DFT results

Compound  Space group  Case  Method  Remark  Isotropic hyperfine coupling constant of ¹⁷⁷Hf [MHz]  Axial hyperfine constant b of hafnium-177 with A∥ = a + 2b [MHz]
monoclinic HfO2  P21/c, #14  H at an interstitial site, charge 0, spin 1/2, about C1 symmetry, nucleus: Hf with 7 O at 2.05 to 2.26 Å and 1 H at 2.13 Å, 2.13 Å from the atom with the most spin  r2SCAN on HSE06 geometries  this charge is never the stable one; the isotropic part lacks core polarization  17.5  7.41